Simulation summary

rev-vdW-DF2 run on Mo(CO)₄ adsorbed on the Si-terminated (112) surface of tetragonal MoSi₂ (remark: some starts fell apart, so it may be short-lived) finished: minimum bond length from adsorbed-species molybdenum to surface silicon = 2.74 Å, shortest bond from adsorbate Mo to surface Mo = 3.16 Å, minimum bond length from adsorbed-species carbon to surface silicon = 1.89 Å, minimum bond length from adsorbed-species carbon to surface molybdenum = 2.13 Å, minimum bond length from adsorbed-species oxygen to surface silicon = 1.74 Å, length of the longest Mo-C bond within the adsorbed species = 2.33 Å